Crystal  Space group  System  Theory  Remark  (4+/2+) defect level above the top of the valence band [eV]  (4+/2+) defect level below the bottom of the conduction band [eV]
HfO<sub>2</sub> (hafnium oxide)  Pca2<sub>1</sub>  point defect Pd<sub>i</sub>  r2SCAN with HSE06 band edges  a lower state may be missing; less sure for a partly filled d or f shell; an unsure finite-size correction; the host's gap may be too narrow  1.21  4.87